DFT results

Ca-substituted perovskite SrTiO$_3$ (4 Ca on Sr sites per 8 formula units) (one quasi-random cell, (001) film clamped to the lattice of SrRuO3, space group Pm, pseudocubic axes a ≤ b) was studied in PBEsol (remark: not checked against measurements; the perovskite cell's tilts and polarity may come from its cation order; for one orientation of the dopants; omits the quantum motion that keeps real SrTiO3 non-polar; includes local shifts around the defects), where its average Ti polar off-centering along a equals 0.156 angstrom, its b component of the average Ti polar displacement equals 0.082 angstrom and its mean Ti polar displacement ⟨u$_c$⟩ equals 0.000 angstrom. Within LDA, rutile TiO2 with 2 Al for Ti and 1 O vacancy in 8 formula units (lowest arrangement found, (110) film strained 50% of the way to the lattice of MoO2, space group Cm, the ideal rutile cell's axes a ≤ b) (remark: not checked against measurements; undoped rutile TiO2 comes out much too soft; includes local shifts around the defects) is found to have an average Ti polar off-centering along a of 0.018 angstrom, a b component of the average Ti polar displacement of 0.018 angstrom and a mean Ti polar displacement ⟨u$_c$⟩ of 0.035 angstrom. a rutile TiO$_2$ supercell (8 formula units) with 1 Al substituting for Ti and 1 F for O (lowest arrangement found, (110) film at -2% biaxial strain, space group Cm, the ideal rutile cell's axes a ≤ b) was studied in LDA (remark: not checked against measurements; undoped rutile TiO2 comes out much too soft; includes local shifts around the defects), where its average Ti polar off-centering along a equals 0.024 angstrom, its b component of the average Ti polar displacement equals 0.024 angstrom and its mean Ti polar displacement ⟨u$_c$⟩ equals 0.053 angstrom. Within LDA, a rutile (001) TiO$_2$/HfO$_2$ SL (3 and 3 cation planes in turn, stress-free, space group Amm2, the ideal rutile cell's axes a ≤ b) (remark: not checked against measurements; functionals give different space groups; undoped rutile TiO2 comes out much too soft) is found to have an average Ti polar off-centering along a of 0.047 angstrom, a b component of the average Ti polar displacement of 0.047 angstrom and a mean Ti polar displacement ⟨u$_c$⟩ of 0.000 angstrom. the Ruddlesden-Popper phase Sr$_3$Ti$_2$O$_7$ with 2 Zr substituted for Ti in a cell of 2 formula units (lowest arrangement found, stress-free, space group P21, the ideal Ruddlesden-Popper cell's axes a ≤ b) was studied in LDA (remark: not checked against measurements; functionals disagree on whether it's polar; includes local shifts around the defects), where its average Ti polar off-centering along a equals 0.005 angstrom, its b component of the average Ti polar displacement equals 0.005 angstrom and its mean Ti polar displacement ⟨u$_c$⟩ equals 0.000 angstrom. a (111) superlattice of perovskite SrTiO3 and LaScO3 (3 and 1 cation planes in turn, stress-free, space group P1, pseudocubic axes a ≤ b ≤ c) was studied in LDA (remark: not checked against measurements; omits the quantum motion that keeps real SrTiO3 non-polar), where its average Ti polar off-centering along a equals 0.030 angstrom, its b component of the average Ti polar displacement equals 0.028 angstrom and its mean Ti polar displacement ⟨u$_c$⟩ equals 0.028 angstrom. Within LDA, Hf-substituted perovskite SrTiO$_3$ (1 Hf on Ti sites per 4 formula units) ((110) film at -2% biaxial strain, space group P1, pseudocubic axes a ≤ b) (remark: not checked against measurements; for one orientation of the dopants; omits the quantum motion that keeps real SrTiO3 non-polar; includes local shifts around the defects) is found to have an average Ti polar off-centering along a of 0.041 angstrom, a b component of the average Ti polar displacement of 0.034 angstrom and a mean Ti polar displacement ⟨u$_c$⟩ of 0.001 angstrom.